Calculations on H3PO4 + Sn(OH)3(OGa(OH)2(H2O)) → P(O)(OH)2(OGa(OH)2(H2O)) + Sn(OH)4 (in aqueous solution) (undissociated species, c = 1 mol/L, pure H2O as implicit solvent only) with LC-ωPBE-D3(BJ)/SMD//B3LYP-D4 (remark: checked against only a few measurements) yield a Gibbs energy of reaction at 25 °C of -39.0 kJ/mol. With HSE06+rVV10 on r2SCAN+rVV10 geometries, we obtain for Pt adatom on free-standing graphene with a divacancy having 4 edge C atoms substituted by O (remark: the same calculation in r2SCAN+rVV10 missed its lab check) a binding energy (at its deepest site, against the free atom, positive if bound) of 2.45 eV, an energy relative to the free atom (at the transition state for passing through) of 0.44 eV, an energy relative to an adatom on the pristine sheet (at its deepest site) of -0.85 eV and an energy relative to an adatom on the pristine sheet (at the transition state for passing through) of 2.04 eV. With r2SCAN+rVV10, we obtain for an isolated Mo adatom on Cu(111) whose top layer contains Pb at a fraction of 1/4 (remark: this method missed its lab check on metal adatoms; the adatom is metastable, as it's lower once it enters or rearranges the surface; functionals disagree on its spin; the added element's arrangement is assumed) an adsorption energy from the free atom (negative if bound) of -2.743 eV. Calculations on the gas-phase unimolecular decomposition of the MnH(CO) cation to the MnH cation and neutral CO with ωB97M-V//ωB97X-D3(BJ) (remark: not checked against measurements) yield a dissociation energy at 0 K of 0.95 eV. Calculations on the isolated neutral Cl–I diatomic system (interaction energy as a fraction of the bare internuclear repulsion, lowest state identified) with scalar-relativistic r2SCAN (remark: not checked against measurements) yield a screening function (0.25 Å apart) of 0.181, a screening function (0.3 Å apart) of 0.144, a screening function (0.35 Å apart) of 0.114, a screening function (0.4 Å apart) of 0.0912, a screening function (0.45 Å apart) of 0.0747 and a screening function (0.5 Å apart) of 0.0623. Calculations on Si-F hydrolysis of Si(SiH3)3-F by H2O (halogen-etched Si cluster model, aqueous) (associative pathway in pure water, 6 extra explicit H2O) with PBE0-D3(BJ)/SMD//B3LYP-D4 (remark: this method missed its lab check; no saddle was found, so a constrained structure stands in for it) yield a Gibbs energy of the first transition state relative to the separated reactants (Si-O forms, 25 °C) of 32.7 kJ/mol. With rev-vdW-DF2, we obtain for Na on Sn's site in free-standing monolayer 1T-SnS2 (remark: such values missed their lab check) a transition level above valence band (-1/-2) of 2.05 eV, a transition level below conduction band (-1/-2) of -0.56 eV and a transition level relative to the vacuum level (-1/-2) of -4.90 eV. Calculations on Zn_{Si}-Fe_{i} in diamond cubic Si (charge -1, spin 3/2, about C3v symmetry, nucleus: Si with 4 Si at 2.34 to 2.36 Å, 4.8 Å from the atom with the most spin, mean of 3 alike) with HSE06 (remark: the isotropic part lacks core polarization) yield a principal ²⁹Si hyperfine value (smallest in size) of 2.11 MHz, a principal ²⁹Si hyperfine value (middle in size) of 3.22 MHz and a principal ²⁹Si hyperfine value (largest in size) of 3.33 MHz. With r2SCAN-D4/SMD//B3LYP-D4, we obtain for the aqueous Ga–As oxidation reaction between Br2 and the Ga(OH)2(H2O)–AsH2 molecular cluster model of GaAs (1 M etchant, +3 explicit H2O, multi-step oxidation) (remark: this method missed its lab check; rough, as its top isn't a saddle; the metal has fewer neighbors than in many solids, so may react far more easily than its film; the metal may hold too few waters; ωB97M-V's barriers on metals are below measured ones) a Gibbs energy barrier at 25 °C (largest rise from the reactants or any minimum reached first) of 12.1 kJ/mol and a log10 of the Eyring rate per bond in s⁻¹ (25 °C, 1 mol/L of etchant) of 10.7. Calculations on cyclo-CH(CH2CH3)CH2CH2CH2CH2_ads at the Co(0001) surface with rev-vdW-DF2 (remark: this method missed its lab check on binding energies) yield a harmonic free energy of adsorption at 10 Pa (200 °C) of 0.49 eV, a harmonic free energy of adsorption at 10 Pa (300 °C) of 0.75 eV and a harmonic free energy of adsorption at 10 Pa (400 °C) of 1.00 eV. With r2SCAN+rVV10, we obtain for a 5-layer stack of MoS2 in AbA BcB AbA BcB AbA stacking (sites lettered from the bottom, anions in capitals) (remark: not checked against measurements) a mean electrostatic potential at layer 2's atoms minus layer 1's (from the bottom) of -45.4 mV, an electron transfer upward from layer 1 to layer 2 of 1.68 ×10¹² cm⁻², a mean electrostatic potential at layer 3's atoms minus layer 2's (from the bottom) of 54.3 mV, an electron transfer upward from layer 2 to layer 3 of -1.80 ×10¹² cm⁻², a mean electrostatic potential at layer 4's atoms minus layer 3's (from the bottom) of -54.3 mV and an electron transfer upward from layer 3 to layer 4 of 1.80 ×10¹² cm⁻². Calculations on the reaction Ta(N(CH3)2)3(NH2)* → Ta(N(CH3)2)3* + NH2* on N-terminated ε-TaN(10-11) with rev-vdW-DF2 (remark: a much lower path may exist) yield a Ta-N distance in the transition state (breaking bond) of 2.66 Å, a magnitude of the transition state's imaginary frequency (rigid slab) of 11 cm-1, a net Bader charge on the adsorbate in the transition state of 0.14 e and a zero-point correction to the forward barrier of -0.13 eV. Calculations on gaseous SiMe(OMe)3 with PBE0-D3(BJ) yield a Si-C distance (centre to ligand) of 1.848 Å, a shortest Si-O distance (centre to ligand) of 1.631 Å, a longest Si-O distance (centre to ligand) of 1.642 Å, an intrinsic atomic orbital charge on the central Si of 1.70 e and a Bader charge on the central Si of 3.17 e. Calculations on a Sb_{B} center in h-BN (space group P6_3/mmc) with r2SCAN+rVV10 with HSE06 band edges yield a zero phonon line (hole capture at charge -2) of 4.77 eV, a relaxation energy (hole capture at charge -2) of 1.14 eV, a mean phonon energy (hole capture at charge -2) of 70 meV, a classical barrier to nonradiative capture (hole capture at charge -2) of 2.89 eV and an emission width at 300 K (hole capture at charge -2) of 0.71 eV. Calculations on the A-type step on the (111) surface of CoSi2 (CaF2-type, no reconstruction, vicinal (335) with 11.9 Å wide terraces ending in a complete Si-Co-Si trilayer, step one trilayer high, lowest-energy edge (PBEsol, mid-range μ), minimum edge CN = 5 on Si, +1 Si per period vs. bulk plus terraces) with LDA on rescaled PBEsol geometries (remark: such dipoles came out smaller than the few measured ones) yield a step dipole moment per period (positive if it lowers the work function) of 0.271 D. Calculations on atomic Cl adsorbed on α-cristobalite SiO2(101) with 4.9 F per nm² (adsorbate loading of 0.61 per nm²) with r2SCAN+rVV10 yield a shortest nonbonded distance from adsorbate Cl to surface O of 2.79 Å. Calculations on a (110)-oriented TiO2/GeO2 superlattice in the rutile structure (1 and 1 cation planes in turn, stress-free, space group Pmmm) with DD-PBE0 on r2SCAN+rVV10 geometries (remark: not checked against measurements) yield a calculated band gap of 3.04 eV. With DD-PBE0 on HSE06 geometries, we obtain for a Va_{Ga} center in monoclinic Ga2O3 (charge 0, spin 1/2, on the Ga site with 4 O at a mean 1.84 Å, about C1 symmetry, nucleus: Ga with 4 O at 1.83 to 1.85 Å, 3.98 Å from the atom with the most spin) (remark: this charge is never the stable one; the isotropic part lacks core polarization) an isotropic ⁶⁹Ga hyperfine coupling a of 3.33 MHz and an axial ⁶⁹Ga hyperfine coupling b (A∥ = a + 2b) of 0.92 MHz. Calculations on Cr on Ga's site in InGaZnO4 (space group P2/m) (Ga and Zn ordered in rows, charge +2, spin 1/2, about Cs symmetry, nucleus: O with 1 Cr at 1.63 Å and 2 Zn at 2.16 Å, 1.63 Å from the atom with the most spin) with r2SCAN on HSE06 geometries (remark: in a test radical the isotropic part was over 25% off the all-electron value) yield an isotropic ¹⁷O hyperfine coupling a of 9.17 MHz and an axial ¹⁷O hyperfine coupling b (A∥ = a + 2b) of 5.30 MHz. Calculations on the gas-phase reaction Pt(CO)4 → Pt(CO)3 + CO with ωB97M(2)//PBE0-D3(BJ) (remark: not checked against measurements) yield a bond dissociation enthalpy at 298 K of 59.9 kJ/mol. Calculations on interstitial H at the coincidence interface of tetragonal MoSi2(110) with Ta-terminated WC-type TaN(0001) (one solute atom per 0.71 nm², matched at 4:9 surface cells, rotated by 0.1°, TaN strained by 2.8% and 2.5%) with r2SCAN (remark: not checked against measurements; an idealized interface, with no sites tried inside the TaN; the host has moments that may be an artifact; the conductor would break within itself first) yield a free-surface segregation energy from an interstitial site in bulk MoSi2 (negative if bound) (solute on the MoSi2 fracture surface) of -1.56 eV. Calculations on O at the coincidence interface of Rh(111) with bcc Ta(110) (one solute per 0.75 nm² of interface, lattice-matched at 6:5 surface cells with a 19.5° twist, mismatch strain of -0.4% and -2.4% taken up by Ta) with RPBE (remark: the same calculation in r2SCAN missed its lab check; an idealized interface, with no sites tried inside the Ta; the conductor would break within itself first) yield a Rice-Wang change in the work of separation per solute atom (negative if embrittling) (solute on the Rh fracture surface) of 1.12 eV. Calculations on the dissociation step *CH3OH → *CH3 + *OH on F/Mo(110) with 10.7 F atoms per nm² already on the surface (1.12 nm² surface supercell) with r2SCAN+rVV10//rev-vdW-DF2 (remark: the same calculation in rev-vdW-DF2 missed its lab check on clean surfaces' barriers; the layer has a lower arrangement that the search missed; counts from the reactant's rearranged layer; the top may be too high, as its layer is in a higher form than the reactant's; any barrier to entering the layer is left out) yield an energy of the transition state relative to the gas-phase reactant of -0.24 eV. Calculations on a Pca2_1 ZrO2 (001) slab in vacuum (8 cation layers) (polar axis [001], substitutions of 2 F for one O, 2 per side per 27 Å², surfaces named by the polarization before relaxation) with r2SCAN+rVV10 (remark: not checked against measurements; the film left that phase as it relaxed, and what it became depends on the search) yield a mean bond length in cation layer 1 (counted from the polarization's positive face) of 2.095 Å, a mean bond length in cation layer 2 (counted from the polarization's positive face) of 2.130 Å, a mean bond length in cation layer 3 (counted from the polarization's positive face) of 2.127 Å, a mean bond length in cation layer 4 (counted from the polarization's positive face) of 2.127 Å, a mean bond length in cation layer 5 (counted from the polarization's positive face) of 2.127 Å and a mean bond length in cation layer 6 (counted from the polarization's positive face) of 2.127 Å.